Simulation summary

PBE+U gives MgHgCrF6 [P42nm] a largest local magnetic moment (spin contribution) of 3.760 μ_B.

DFT-r2SCAN predicts that HfZrTi2Si8 [Cm, no. 8] (external pressure of 8 GPa) has a volume of 15 Å3/atom.

PBEsol+D3(BJ) predicts that CaSi6N8 [Imm2] (remark: doubtful) has a hole effective mass mh* harmonically averaged over directions of 1.481 m_0.

DFT-r2SCAN predicts that Ge3Si7 [Imm2, no. 44] has a hole effective mass mh* harmonically averaged over directions of 0.185 m_0.

DFT-PBEsol predicts that InP3 (indium triphosphide) [R-3m, no. 166] (remark: doubtful) has a N(E) within ~0.2 eV of EF of 0.132 states/eV per atom.

PET-MAD-S 1.6 (machine-learned potential) gives WMoPt2 [Pm] a volume of 15 Å3/atom.

HSE06@PBE gives CdPSe3 [R-3, no. 148] ((0001) plane strained biaxially by +1%) a calculated minimum direct band gap of 2.241 eV.

DFT-r2SCAN gives Sn2Si3Ge5 [Imm2] (+3% uniaxial strain along [010]) a calculated bandgap energy of 0.3 eV.

DFT (LDA) gives cubic double perovskite Ba2CaMoO6 a calculated minimum direct band gap of 2.113 eV.

DFT-HSE06 predicts that a 2D slab of SrSnF2I2 (remark: doubtful: the step to a band edge, which was taken from another method's bands, may not hold here) has a calculated bandgap energy of 3.3 eV.

DFT-PBE gives Sr2SiCO6 [R32, no. 155] a volume of 16 Å3/atom.

rev-vdW-DF2 predicts that SnGeO2 [Pmn2_1, no. 31] has a formation energy from the elements of -1.3 eV/atom.

MACE-MPA-0+D3(BJ) (machine-learned potential) predicts that Mg2ZnCl6 [C2/m] (+2% biaxial strain in the (001) plane) has an E_strained − E_unstrained of 4.973 meV per atom and a mean in-plane normal stress in the tension-positive convention of 1.789 GPa.

DFT (LDA) gives a 2D slab of FeSe (ferrous selenide) (remark: doubtful) a formation energy from the elements of -0.2 eV/atom.

DFT-PBE gives AsMn2SbO6 [R3m, no. 160] ((0001) plane strained biaxially by +1.5%) a volume of 13 Å3/atom.

DFT-PBE predicts that SrLaFe2O6 [P4/mmm, no. 123] (spin-restricted) has a N(E) within ~0.2 eV of EF of 1.493 states/eV per atom and an E − EFM (reference started ferromagnetic) of 977.3 meV per Fe atom.

MACE-MPA-0 (machine-learned potential) gives PbTi2ZrO6 [P4/mmm, no. 123] a volume of 12 Å3/atom.

B3LYP predicts that HfTi2SiO8 [Pmmm, no. 47] (external pressure of 2.5 GPa) has a calculated bandgap energy of 3.2 eV.

DFT (LDA) predicts that Sc2YN3 [I4/mmm, no. 139] has a volume of 12 Å3/atom.

WC gives Cu2GePSb [P4mm, no. 99] a N(E) within ~0.2 eV of EF of 0.339 states/eV per atom.

GW (G0W0 from PBE) gives MgSiN2 (magnesium silicon nitride) [P3m1, no. 156] a calculated bandgap energy of 3.0 eV. As measured, MgSiN2 (Pna21) has a band gap of 5.6 eV (X-ray emission and absorption).

PET-OMAD-S+D3(BJ) (machine-learned potential) predicts that Ca2TiZrO6 [P4/mmm, no. 123] (external pressure of 2 GPa) has a volume of 12 Å3/atom.

DFT-PBEsol gives a sheet of HgCl2 an electron effective mass of 0.63 m_0.

DFT-PBEsol predicts that TiAlN2 [P3m1, no. 156] has a N(E) within ~0.2 eV of EF of 0.214 states/eV per atom, a Voigt–Reuss–Hill shear modulus of 85.77 GPa, a Young's modulus (Voigt–Reuss–Hill average) of 225.4 GPa, an elastic modulus C11 of 331.9 GPa, an elastic modulus C12 of 151.5 GPa and an elastic modulus C13 of 136.0 GPa. Experiment gives Ti0.5Al0.5N (alloy) a Young's modulus of 450 GPa (film, sputtered coating, approximate value, residual stress -1.5 GPa).